## alpha-Al2O3 in R-3c, Zn on Al's site next to a vacancy of O, charge 0, spin 1/2, about C1 symmetry
PBEsol on HSE06 geometries results
spin population summed over all Al atoms: 0.38 electrons
spin population summed over all O atoms: 0.36 electrons
spin population summed over all Zn atoms: 0.26 electrons

## wurtzite AlN in P63mc, Pt on Al's site, charge -1, spin 1, about Cs symmetry
HSE06 results
spin population summed over all Al atoms: 0.10 electrons
spin population summed over all N atoms: 0.75 electrons
spin population summed over all Pt atoms: 1.15 electrons